Simulation summary

clean Mo(110) versus β-Si$_3$N$_4$(0001) with surface densities of 6.0 nm⁻² OH and 6.0 nm⁻² NH, initial uptake of MoCl5 after the inhibitor aniline (100 Pa; a full layer wherever it stays), precursor at 10 Pa by transition-state theory on rev-vdW-DF2//r²SCAN+rVV10 (no better than guessing on published processes) (remark: this method missed its lab check on sticking probabilities; first steps on ideal surfaces, not a film's selectivity; the slab has a lower form; this approach missed its lab check on selectivity; uptake on hydroxylated Si3N4 may be too high) -> log₁₀ of the uptake selectivity ratio, Mo(110) over hydroxylated Si$_3$N$_4$, at 400 °C 2.7, log₁₀ of the uptake selectivity ratio, Mo(110) over hydroxylated Si$_3$N$_4$, at 550 °C 2.1